Computed values

Q: What does HSE06 ΔSCF on r2SCAN+rVV10 geometries give for a surface Al atom (bonded to 4 O, and to Cl of the adsorbate; 1.0 Å below the adsorbate-free surface's top heavy atom) beside intact adsorbed BCl3 on bare amorphous Al2O3 substrate (adsorbed at an areal density of 0.90/nm²) (remark: its lab check passed, but had no case like this; one small patch, and a learned potential made the glass; its calibration, in a metal, may not carry over; at best metastable, as a reacted form is lower; a bond of the surface opens)?
A: The EB(Al 2p3/2) (adsorbate-free surface E_vac = 0, calibrated to one experimental line) is 80.91 eV.